Simulation summary

PBEsol on r²SCAN+rVV10 geometries gives a rutile TiO2 supercell (16 formula units) containing 1 oxygen vacancy and 2 Al substituting for Ti ((101) epilayer, +2% biaxial strain, most stable atomic arrangement identified, sp. gr. P1, crystallographic axes of ideal rutile) (remark: not checked against measurements; the rutile cell can't hold a distortion that may lower it; for one orientation of the dopants) a mean Born dynamical charge of aluminum in the a direction of 3.89 e, a mean Born effective charge Z*bb of Al of 3.92 e, an average c-axis Born charge of aluminum of 3.50 e, a mean Born dynamical charge of titanium in the a direction of 5.26 e, a mean Born effective charge Z*bb of Ti of 5.32 e and an average c-axis Born charge of titanium of 6.98 e.
PBEsol on r²SCAN+rVV10 geometries gives a rutile cell of 8 TiO2 formula units with substitution of 1 Al for Ti and 1 F for O (epitaxial (110) film at a biaxial strain of -2%, most stable of the arrangements tested, Cm phase, in the ideal rutile frame with a ≤ b) (remark: not checked against measurements) a mean Born dynamical charge of aluminum in the a direction of 3.56 e, a mean Born effective charge Z*bb of Al of 3.56 e, an average c-axis Born charge of aluminum of 3.79 e, a mean Born dynamical charge of titanium in the a direction of 5.64 e, a mean Born effective charge Z*bb of Ti of 5.64 e and an average c-axis Born charge of titanium of 6.78 e.